Calculated properties

r2SCAN+D3(BJ) gives SnHBr3 (space group P63) a lowest optical phonon at the zone centre (negative if imaginary) of 36.23 cm⁻¹.
rMGGAC predicts that Ag2MgI4 (space group Cmmm) has a mean electron effective mass of 0.30 electron masses.